Simulation summary

compound & symmetry & theory & remark & excess enthalpy over a mechanical mixture of Fm-3m TiN and Fm-3m VN [meV per atom] \\
\hline
VTiN$_2$ & P4/mmm & SCAN & doubtful: a missing or small moment may come from starting with too little spin, or none & 4.679 \\